alpha-Ge, Ga–O defect pair (Ga_Ge–O_i), at the measured lattice, charge -1 | DFT (r2SCAN) (remark: such values missed their lab check; one k-point can split like atoms by about 0.3 eV) | initial-state Ge 2p binding-energy shift from the perfect crystal (one atom 4.6 Å from the defect's centre) -0.35 eV | initial-state Ge 2p binding-energy shift from the perfect crystal (mean over 2 atoms 4.7 Å from the defect's centre) -0.13 eV | initial-state Ge 2p binding-energy shift from the perfect crystal (mean over 2 atoms 5.2 Å from the defect's centre) -0.10 eV